We ran PBEsol on VPd in P2/m (remark: doubtful: the cells may differ in a second way, such as a distortion that only some of them made, so their differences needn't come from the stated change) and found that its density of states within about 0.4 eV of the Fermi energy is 0.993 states/eV per atom and its highest zone-center phonon frequency of the computed cell is 261.8 cm-1. When HfNbTi2C4 in Cmmm is calculated with PET-MAD-S 1.6 (machine-learned potential) (remark: without LO-TO splitting), the highest-frequency Γ mode without LO–TO splitting is 757 cm-1. We ran PBEsol on AgCu2Sn in Amm2 and found that its Debye temperature (elastic) is 263.0 K. We ran PBEsol on In5P3AsSb in Cm and found that its V/N is 27.6 Å3/atom.